1. HgZn4STe4 (space group Imm2), (100) surface, 6.4 Å film: r²SCAN surface energy 0.3 J/m^2
2. Co3MoSi5 (space group P3m1), (11-20) slab, 5.7 Å thick layer: GGA-PBEsol surface energy 2.3 J/m^2
3. Bi2Ni2ZrMg (space group I-42d), (110) slab, 8.7 Å thick layer: PET-OMat-S (machine-learned potential) surface energy 1.1 J/m^2
4. LaPtAuAl5 (space group Imm2), (010) surface, 10.9 Å film: GGA-PBEsol surface energy 1.4 J/m^2
5. HgGeSe (space group P21/m), (010) surface, 7.9 Å film: GGA-PBEsol surface energy 0.3 J/m^2
6. Al3Cu7Ag2 (space group Imm2), (010) slab, 5.5 Å thick layer: GGA-PBEsol surface energy 1.9 J/m^2
7. IrNi3 (space group P4/mmm), (110) surface, 7.3 Å film: r²SCAN surface energy 2.5 J/m^2
8. Ni3Ba (space group R-3m), (11-20) slab, 6.1 Å thick layer: r²SCAN+rVV10 surface energy 1.4 J/m^2
9. Zr3Sn2Se8 (space group C2/m), (110) slab, 20.0 Å thick layer: r²SCAN+SOC (remark: doubtful: it includes the strain energy of another functional's geometry) surface energy 0.4 J/m^2
10. NiAg8 (space group I4/mmm), (110) surface, 6.0 Å film: DFT-LDA (remark: doubtful: it includes the strain energy of another functional's geometry) surface energy 1.4 J/m^2
11. copper germanide (space group Pm-3m), (311) slab, 5.5 Å thick layer: DFT-LDA (remark: doubtful: it includes the strain energy of another functional's geometry) surface energy 1.5 J/m^2
12. AlV4Se8 (space group F-43m), (001) slab, 15.1 Å thick layer: r²SCAN (remark: doubtful: the reference from which the result counts may be unsound) surface energy 0.1 J/m^2
13. AuHfN (space group R-3m), (10-11) slab, 12.1 Å thick layer: SevenNet-l3i5 (machine-learned potential) (remark: doubtful: the cells may differ in a second way, such as a distortion that only some of them made, so their differences needn't come from the stated change) surface energy 1.0 J/m^2
14. L12 Ir3V, (311) slab, 4.6 Å thick layer: HSE12s (remark: doubtful: it includes the strain energy of another functional's geometry) surface energy 3.5 J/m^2
15. InLa2 (space group Pnma), (001) slab, 4.9 Å thick layer: r²SCAN (remark: doubtful: it includes the strain energy of another functional's geometry) surface energy 0.9 J/m^2
16. Ga2Ti2Hf (space group P4/mbm), (100) slab, 14.4 Å thick layer: r²SCAN surface energy 2.2 J/m^2
17. ZnNiPd2Sc4 (space group R-3m), (11-20) slab, 6.9 Å thick layer: GGA-PBEsol surface energy 1.4 J/m^2
18. PdTi5 (space group Cmmm), (100) slab, 6.6 Å thick layer: r²SCAN surface energy 1.9 J/m^2
19. GaCuNb4C2 (space group P-6m2), (11-20) slab, 4.7 Å thick layer: r²SCAN (remark: doubtful: it includes the strain energy of another functional's geometry) surface energy 2.5 J/m^2
20. MoNb5 (space group P4/mmm), (110) slab, 9.2 Å thick layer: SOGGA (remark: doubtful: it includes the strain energy of another functional's geometry) surface energy 2.6 J/m^2
21. Al12V (space group Im-3), (001) slab, 11.3 Å thick layer: r²SCAN (remark: doubtful: the cells may be in different spin or electronic states, so their differences needn't come from the stated change) surface energy 1.2 J/m^2
22. PdMg3 (space group P6_3/mmc), (11-20) slab, 11.5 Å thick layer: r²SCAN surface energy 0.9 J/m^2
23. U2SbN2 (space group I4/mmm), (101) slab, 3.6 Å thick layer: DFT-LDA surface energy 1.6 J/m^2
24. Pd4Te (space group P-42_1c), (110) slab, 15.2 Å thick layer: PET-OMat-S (machine-learned potential) surface energy 0.5 J/m^2
25. CoCeGeH (space group P4/nmm), (100) slab, 9.9 Å thick layer: PET-OMat-S (machine-learned potential) surface energy 1.2 J/m^2
26. Sr5BaO6 (space group C2/m), (010) slab, 11.0 Å thick layer: GGA-PBEsol surface energy 1.3 J/m^2
27. Ga2Zn7Sc3 (space group C2/m), (100) slab, 8.5 Å thick layer: DFT-LDA (remark: doubtful: it includes the strain energy of another functional's geometry) surface energy 1.6 J/m^2
28. RuSrP (space group P4/nmm), (100) slab, 4.0 Å thick layer: HSE (remark: doubtful: it includes the strain energy of another functional's geometry) surface energy 1.2 J/m^2
29. Zn2ZrSc (space group P4/mmm), (110) slab, 9.2 Å thick layer: HSE (remark: doubtful: it includes the strain energy of another functional's geometry) surface energy 1.6 J/m^2
30. Ta2Mn3Si (space group P63/mmc), (10-10) surface, 4.2 Å film: HISS (remark: doubtful: it includes the strain energy of another functional's geometry) surface energy 2.3 J/m^2
31. Bi3AsSe2 (space group C2/c), (010) slab, 6.9 Å thick layer: GGA-PBEsol surface energy 0.5 J/m^2
32. In3Zn2 (space group P4/mbm), (100) slab, 10.8 Å thick layer: r²SCAN surface energy 0.5 J/m^2